DFT results

diffusion of the pair of substitutional S and a vacancy on Al sites along the Σ5 (310)[001] symmetric tilt grain boundary in θ-CuAl2 by PBEsol (remark: not checked against measurements) -> segregation energy from the same defect in bulk CuAl2 (negative if bound) -1.54 eV
diffusion of the interstitial H along the coincidence interface of Al-terminated θ-CuAl2(001) with Ta-terminated WC-type TaN(0001), 3:15 heterointerface supercell, azimuthal angle 15°, misfit strain of 0.1% and -3.7% accommodated in TaN by r2SCAN (remark: this method missed its lab check; an idealized interface) -> segregation energy from the same defect in bulk CuAl2 (negative if bound) -0.35 eV